Simulation summary

ferroelectric orthorhombic (Pca2_1) HfO2 with 3.12% uncompensated oxygen vacancies (per O site), (111) film, +2% biaxial, Hf32O62 cell, coherent reversal (tetragonal pathway)
functional: r2SCAN+rVV10
remark: the tetragonal structure is distorted
volume per cation site (at the transition state): 33.58 Å³
calculated band gap (at the transition state): 1.68 eV

tetragonal P42/nmc Hf0.5Zr0.5O2 with La and P substituting 9.38% and 9.38% of the cations, respectively, cell and ions relaxed to zero stress, single Hf13Zr13La3P3O64 SQS cell
functional: r2SCAN+rVV10
remark: the tetragonal cell is distorted, and is tetragonal only on average
volume per cation site: 34.45 Å³

calcium and titanium co-doped GaN, hexagonal BN-like polymorph with planarity enforced, 8.33% and 8.33% of cation sites respectively, in-plane cell vectors of the wurtzite phase's (0001) plane scaled by -2% biaxial strain, one special quasi-random Ga40Ca4Ti4N48 cell
functional: r2SCAN+rVV10
volume per cation site: 22.93 Å³
c/a ratio: 1.656
mean in-plane stress (positive if tensile): -25.5 GPa

wurtzite GaN with Ca on 16.7% of the cation sites and Zr on 16.7% of the cation sites, (0001) film at 0% biaxial strain, one quasi-random Ga32Ca8Zr8N48 cell
functional: r2SCAN+rVV10
volume per cation site: 25.80 Å³
c/a ratio: 1.577
mean internal parameter u: 0.3861
mean in-plane stress (positive if tensile): 0.0 GPa